Relaxed structures from a DFT study of the reaction NiCp(NO)* → Ni(cyclo[CCHCHCHCH])(NO)* + H* on Ni/Si-terminated NiSi(111) precovered with 2.6 N(CH3)2 per nm²

They can include metastable forms and reference structures, such as a clean host or a free molecule. Learned potentials proposed many of the starting structures, and made any amorphous part.

A slab (C6H18N3Ni42Si48), relaxed in rev-vdW-DF2 with the first 51 atoms held:
117
Lattice="12.2077 0 0 -3.6401 9.4845 0 0 0 27.5" pbc="T T F"
Si 10.925 0.632 6
Si 5.643 3.794 6
Si 0.36 6.955 6
Ni 10.224 2.833 6.214
Ni 4.942 5.995 6.214
Ni -0.341 9.156 6.214
Si 5.426 0.475 6.349
Si 0.144 3.637 6.349
Si 7.069 6.798 6.349
Si 1.746 1.488 6.425
Si 8.671 4.65 6.425
Si 3.389 7.811 6.425
Ni 3.874 2.291 6.56
Ni -1.409 5.453 6.56
Ni 5.516 8.614 6.56
Si 8.455 1.331 6.774
Si 3.172 4.492 6.774
Si -2.11 7.654 6.774
Ni 6.365 2.25 7.511
Ni 1.083 5.412 7.511
Ni 8.008 8.573 7.511
Ni -0.119 1.743 7.78
Ni 6.806 4.905 7.78
Ni 1.523 8.066 7.78
Si 9.998 2.662 8.517
Si 4.716 5.824 8.517
Si -0.567 8.985 8.517
Ni 2.372 1.702 8.731
Ni 9.297 4.863 8.731
Ni 4.015 8.025 8.731
Si 6.102 0.357 8.942
Si 4.499 2.505 8.866
Si 0.82 3.518 8.942
Si -0.783 5.667 8.866
Si 7.745 6.68 8.942
Si 6.142 8.828 8.866
Ni 8.229 1.16 9.077
Ni 2.947 4.321 9.077
Ni -2.336 7.483 9.077
Si 0.603 0.2 9.291
Si 7.528 3.361 9.291
Si 2.246 6.522 9.291
Ni 10.721 1.119 10.028
Ni 5.438 4.28 10.028
Ni 0.156 7.441 10.028
Ni 4.236 0.612 10.296
Ni -1.046 3.773 10.296
Ni 5.879 6.934 10.296
Si 2.147 1.531 11.033
Si 9.072 4.692 11.033
Si 3.789 7.854 11.033
Ni 6.736 0.552 11.214
Ni 1.429 3.735 11.242
Ni 8.336 6.889 11.261
Si 8.873 1.365 11.448
Si 3.588 4.521 11.427
Si -1.716 7.667 11.413
Si 6.784 8.715 11.446
Si 5.176 2.366 11.506
Ni 7.323 3.146 11.545
Si -0.12 5.546 11.456
Ni 0.383 0.007 11.566
Ni 2.032 6.334 11.561
Si -0.32 2.224 11.762
Si 6.581 5.364 11.779
Si 1.327 8.55 11.792
Ni -0.783 9.462 12.531
Ni 4.459 6.331 12.641
Ni 9.724 3.104 12.753
Ni -2.015 5.78 12.832
Ni 3.269 2.603 12.851
Ni 4.927 8.993 12.887
Si 6.546 0.33 13.599
Si 1.224 3.444 13.616
Ni 0.443 5.707 13.645
Si 8.142 6.552 13.618
Ni 7.429 8.795 13.616
Ni 5.708 2.548 13.744
Si 0.962 0.042 13.928
Ni -0.471 1.831 13.918
Si 7.78 3.405 13.855
Si 2.537 6.431 13.902
Si 4.155 4.38 14.003
Ni 6.324 5.091 13.956
Si -1.072 7.557 14.011
Ni 1.12 8.219 13.985
Si 4.18 0.922 14.272
Si 9.579 1.05 14.278
Si -1.105 4.141 14.299
Si 5.794 7.366 14.308
H 7.213 0.405 16
N 9.222 1.071 15.991
N -1.283 4.34 16.023
H 8.86 4.774 15.992
N 5.617 7.192 16.038
H 3.505 7.235 16.137
H 0.744 3.903 16.436
H 7.691 7.402 16.382
H 11.258 1.399 16.451
C 7.924 0.966 16.627
C 9.748 4.943 16.618
H 9.874 6.039 16.748
C 4.373 6.934 16.742
H 7.471 1.956 16.837
C -0.123 4.39 16.903
C 6.776 7.115 16.919
C 10.28 1.351 16.953
H 4.26 5.864 17.007
H 0.158 5.435 17.143
H 6.906 6.093 17.323
H 10.116 2.309 17.474
H 8.021 0.425 17.585
H 9.554 4.508 17.617
H 10.318 0.55 17.715
H 4.343 7.52 17.678
H 6.649 7.804 17.774
H -0.343 3.866 17.852
